| Compound | Symmetry | Case | Theory | Remark | Result |
|---|---|---|---|---|---|
| In3PAs2 (10-10) surface | P-3m1, trigonal | 13.7 Å thick | DFT-r2SCAN | - | work function 4.65 eV |
| Sc6PdSi2 | P31m | neutral Pd-on-Sc antisite (4-fold site), 27-atom cell | DFT-PBEsol | - | density of states within about 0.4 eV of the Fermi level 1.121 states/eV per atom |
| Ge3SiC | Cm | B substituting for C (next to 3 Ge and 1 Si), 1 in 6 | DFT-PBEsol | - | density of states within about 0.4 eV of the Fermi level 0.090 states/eV per atom |
| hafnium vanadium tin selenide Hf2VSnSe8 | P2/m, monoclinic | 2D sheet, 1-layer-thick film | rVV10 | not the ground state | net magnetic moment 0.08 μB/atom |
| La-Cu-Al compound LaCu2Al3 | P6/mmm, hexagonal | neutral Al_Cu, periodic cell with 72 atoms | SOGGA | - | density of states within about 0.4 eV of the Fermi level 0.323 states/eV per atom |
| Ti-Mo-Ni-Al compound TiMoNi2Al4 | Pmm2, orthorhombic | neutral Va_Al (next to 6 Al, 2 Mo, 2 Ni and 2 Ti), 32-site supercell, all Δμ = 0 relative to the elemental phases | DFT-PBEsol | - | formation energy 1.96 eV |
| sodium neodymium selenide NaNdSe2 | R-3m, rhombohedral | - | MS1 | doubtful: it includes the strain energy of another functional's geometry | formation energy -1.81 eV/atom |
| Fe4Pt3Ni7 | P4/mmm | Li substituting for Ni (site 4 of 4), 14.3% Li | v2-sregTM | - | density of states within about 0.4 eV of the Fermi level 0.968 states/eV per atom; spin polarisation near the Fermi level -52.20 %; net spin moment of the cell 15.83 μB; largest spin moment on one atom 2.775 μB |
| Ti5Se4 | I4/m | Sn substituting for Ti (7-fold site), 1 in 15 | DFT-HSE06 | - | density of states within about 0.4 eV of the Fermi level 0.438 states/eV per atom |
| Ti-Pd compound TiPd3 | I4/mmm, tetragonal | (100) face, 7.7 Å thick | DFT-PBEsol | - | work function 4.60 eV |
| Pb-Ag-Bi compound PbAgBi | Cmc21, orthorhombic | - | DFT-HSE06 | - | computed band gap 0.00 eV |
| half-Heusler TiPtGe | F-43m, cubic | Sr_Ti, site fraction 1/8 | DFT-PBEsol | - | substitution energy 2.69 eV |